When β-gallium(III) oxide (under biaxial strain of -2.4% in the (100) plane) is calculated with r²SCAN, the lowest zone-centre optic mode frequency (negative when imaginary) is 104.1 cm⁻¹, the mean electronic dielectric constant ε_∞ is 3.733 and the isotropically averaged refractive index n(λ → ∞) is 1.932. Experiment gives unstrained Ga2O3 (C2/m) an electronic permittivity of 3.72 (square of refractive index) and a refractive index of 1.92 (at 589 nm).
We ran GGA-PBEsol on Al1 Ga1 Mn6 N2 [Fm3̄m] and found that its lowest zone-centre optic mode frequency (negative when imaginary) is 133.1 cm⁻¹.
When Sr3TiAl2O9 [P-3m1] is calculated with HSE, the lowest zone-centre optic mode frequency (negative when imaginary) is 125.2 cm⁻¹.
We ran r²SCAN on Ba1 N2 Se2 Sr4 [C2/m] (lattice fixed to that of BaSr₄N₂S₂) and found that its lowest zone-centre optic mode frequency (negative when imaginary) is 31.25 cm⁻¹.
When Mn2 Pd1 Ti3 [P4/mmm] (lattice fixed to that of Hf₃Mn₂Pd) is calculated with GGA-PBEsol, the lowest zone-centre optic mode frequency (negative when imaginary) is 52.80 cm⁻¹.
When ZrGe (zirconium monogermanide) [Cmcm] (under biaxial strain of -3% in the (001) plane) is calculated with HSE12, the lowest zone-centre optic mode frequency (negative when imaginary) is 107.2 cm⁻¹.
We ran PET-OMat-S (machine-learned potential) on C1 Nb2 Pb1 [P6₃/mmc] and found that its lowest zone-centre optic mode frequency (negative when imaginary) is 52.29 cm⁻¹.
When Cd1 O6 Pt1 Sn2 [Cmmm] ([001] axis strained uniaxially by -0.75%) is calculated with GGA-PBEsol, the lowest zone-centre optic mode frequency (negative when imaginary) is 59.58 cm⁻¹.
We ran rigid-ion Morse (force field) on rocksalt barium oxide (+1% biaxial (001) strain at constant perpendicular cell length) and found that its lowest zone-centre optic mode frequency (negative when imaginary) is 254.7 cm⁻¹.
We ran MACE-MPA-0 (machine-learned potential) on NbTa2C2 [R-3m] and found that its lowest zone-centre optic mode frequency (negative when imaginary) is 97.31 cm⁻¹.
We ran PET-OMat-S (machine-learned potential) on Cd4 Se5 Te1 Zn2 [P3m1] (pressurized to 1.5 GPa) and found that its lowest zone-centre optic mode frequency (negative when imaginary) is 21.04 cm⁻¹.
When Ca1 In1 Li1 Lu1 [F4̄3m] is calculated with HSE, the lowest zone-centre optic mode frequency (negative when imaginary) is 99.28 cm⁻¹.
When Ba1 Li1 Sr1 [I4mm] is calculated with HSE, the lowest zone-centre optic mode frequency (negative when imaginary) is 54.66 cm⁻¹.
We ran HSEsol on NiSiO₃ (nickel metasilicate) [R3̄] (lattice fixed to that of NiGeO₃) and found that its lowest zone-centre optic mode frequency (negative when imaginary) is 171.3 cm⁻¹.
We ran r²SCAN on Ag1 Ba2 Cu1 Sb2 [P6̄m2] (lattice fixed to that of Ba₂AgCuAs₂) and found that its lowest zone-centre optic mode frequency (negative when imaginary) is 48.33 cm⁻¹.
When C1 N1 Ta1 V1 [P31m] is calculated with PET-OMat-S (machine-learned potential), the lowest zone-centre optic mode frequency (negative when imaginary) is 137.2 cm⁻¹.
We ran GGA-PBEsol on Zr2TiN [Immm] and found that its lowest zone-centre optic mode frequency (negative when imaginary) is 170.0 cm⁻¹, its λ is 0.385 and its electron mean free path at 300 K is 4.602 nm.
When Fe1 Sc5 Se6 [P3̄1m] (lattice fixed to that of Sc₅FeTe₆) is calculated with r²SCAN (remark: doubtful: the cells may be in different spin or electronic states, so their differences needn't come from the stated change), the lowest zone-centre optic mode frequency (negative when imaginary) is -174.9 cm⁻¹.
When Mg1 Pd2 Pt1 [P4/mmm] is calculated with vdW-DF-cx, the lowest zone-centre optic mode frequency (negative when imaginary) is 126.8 cm⁻¹.
When Mo6IrPt [P4/mmm] is calculated with GGA-PBEsol, the lowest zone-centre optic mode frequency (negative when imaginary) is 103.2 cm⁻¹, the e-ph resistivity at 300 K (I ∥ ab) is 16.62 micro-ohm cm, the phonon-limited resistivity along the c axis at 300 K is 19.94 micro-ohm cm, the λ is 1.001 and the electron mean free path at 300 K is 3.517 nm.
When In2PbBr6 [R3] is calculated with r²SCAN, the lowest zone-centre optic mode frequency (negative when imaginary) is 35.27 cm⁻¹, the mean electronic dielectric constant ε_∞ is 4.239 and the isotropically averaged refractive index n(λ → ∞) is 2.059.
When In2Al3P5 [I-4m2] (at 2 GPa) is calculated with PBE0, the lowest zone-centre optic mode frequency (negative when imaginary) is 61.27 cm⁻¹.
When FeIn3 [P42/mnm] is calculated with r²SCAN (remark: doubtful: a missing or small moment may come from starting with too little spin, or none), the lowest zone-centre optic mode frequency (negative when imaginary) is 45.08 cm⁻¹.
When PtAg3 [Pm-3m] (-1% biaxial strain in the (111) plane) is calculated with HSE, the lowest zone-centre optic mode frequency (negative when imaginary) is 111.7 cm⁻¹.